Calculated properties

Ag₃CuAl₈ (No. 21) (+1.6% biaxial strain in the (001) plane, other dimensions held) was studied in EAM (force field), where its strain energy E_s equals 4.589 meV/atom and its avg. in-plane stress (+ = tension) equals 2.453 GPa. cubic SrTiO3 (Pm-3m) (+0.75% biaxial strain in the (111) plane) was studied in PET-OMAD-S (machine-learned potential), where its strain energy E_s equals 1.485 meV/atom and its avg. in-plane stress (+ = tension) equals 2.651 GPa.